Calculated properties

Calculations on tin incorporated on the lead sublattice (Sn_Pb) in PZT 50/50 [R3m] (substitutional site 3a, coordination number 9 with O ligands, mean bond length at the site 2.77 Å) with r2SCAN with HSE06 band edges yield a zero-phonon line for electron capture in charge state +2 of 2.18 eV, a d_FC (electron capture, initial charge state +2) of 1.45 eV, a mean phonon energy ħω for electron capture at q = +2 of 44 meV, a lower bound on the Huang–Rhys factor S for electron capture in charge state +2 of 32.8, a classical barrier for nonradiative electron capture in the +2 charge state of 0.09 eV and a PL FWHM (300 K, electron capture, initial charge +2) of 0.72 eV.
Calculations on zirconium incorporated on the cadmium sublattice (Zr_Cd) in wurtzite cadmium selenide [P6₃mc] with DD-RSH-CAM yield a zero-phonon energy for hole capture at a centre of charge +1 of 1.70 eV, a relaxation energy for hole capture in charge state +1 of 0.37 eV, an average phonon energy for hole capture in charge state +1 of 24 meV, a lower limit on the Huang–Rhys factor for hole capture by a center of charge +1 of 15.2, a classical barrier for nonradiative hole capture in charge state +1 of 1.21 eV and a peak emission energy E_em for hole capture at charge +1 (if radiative) of 1.33 eV.
Calculations on the zinc interstitial (Znᵢ) in GeSi₃ [P4̄m2] (alloy with ordered site occupancies) with DD-RSH-CAM (remark: a lower state may be missing; this method missed its lab check on levels) yield a zero-phonon energy for hole capture at a centre of charge 0 of 0.50 eV, a relaxation energy for hole capture in charge state 0 of 0.02 eV, a peak emission energy E_em for hole capture at charge 0 (if radiative) of 0.48 eV and a spectral width of the emission at T = 300 K (h⁺ capture, initial q = 0) of 0.08 eV.
Calculations on arsenic incorporated on the magnesium sublattice (As_Mg) in rutile magnesium fluoride with DD-RSH-CAM yield a zero-phonon energy for hole capture at a centre of charge 0 of 9.05 eV, a relaxation energy for hole capture in charge state 0 of 2.76 eV, an average phonon energy for hole capture in charge state 0 of 46 meV, a lower limit on the Huang–Rhys factor for hole capture by a center of charge 0 of 59.6, a classical barrier for nonradiative hole capture in charge state 0 of 3.57 eV and a peak emission energy E_em for hole capture at charge 0 (if radiative) of 6.28 eV.
With DD-RSH-CAM, we obtain for silicon incorporated on the yttrium sublattice (Si_Y) in yttrium aluminum garnet (YAG) (remark: a charge may not be stable; this method missed its lab check on levels) a zero-phonon energy for hole capture at a centre of charge 0 of 5.84 eV, a relaxation energy for hole capture in charge state 0 of 2.86 eV, an average phonon energy for hole capture in charge state 0 of 47 meV, a lower limit on the Huang–Rhys factor for hole capture by a center of charge 0 of 60.7, a classical barrier for nonradiative hole capture in charge state 0 of 0.78 eV and a peak emission energy E_em for hole capture at charge 0 (if radiative) of 2.98 eV.
Calculations on silicon incorporated on the arsenic sublattice (Si_As) in alpha-arsenic telluride [C2/m] (Wyckoff letter i, multiplicity 4, bonded to 6 Te, mean bond length 2.87 Å) with r2SCAN+rVV10 with HSE06 band edges (remark: a charge may not be stable; this method missed its lab check on levels) yield a zero-phonon energy for hole capture at a centre of charge -1 of 0.49 eV, a relaxation energy for hole capture in charge state -1 of 0.10 eV and a spectral width of the emission at T = 300 K (h⁺ capture, initial q = -1) of 0.17 eV.
With r2SCAN with HSE06 band edges, we obtain for the phosphorus interstitial (Pᵢ) in B-niobium pentoxide (remark: a lower state may be missing; an unsure finite-size correction) a zero-phonon energy for hole capture at a centre of charge +4 of 3.13 eV, a relaxation energy for hole capture in charge state +4 of 0.97 eV, an average phonon energy for hole capture in charge state +4 of 78 meV, a lower limit on the Huang–Rhys factor for hole capture by a center of charge +4 of 12.4, a classical barrier for nonradiative hole capture in charge state +4 of 1.21 eV and a spectral width of the emission at T = 300 K (h⁺ capture, initial q = +4) of 0.68 eV.
Calculations on P on O's site in B-Ta2O5 [C2/c] (on the 8f site with 2 Ta neighbours at a mean 1.92 Å) with r2SCAN with HSE06 band edges (remark: this method missed its lab check on levels) yield a zero-phonon energy for hole capture at a centre of charge -1 of 3.14 eV, a relaxation energy for hole capture in charge state -1 of 0.66 eV, an average phonon energy for hole capture in charge state -1 of 71 meV, a classical barrier for nonradiative hole capture in charge state -1 of 2.31 eV and a spectral width of the emission at T = 300 K (h⁺ capture, initial q = -1) of 0.55 eV.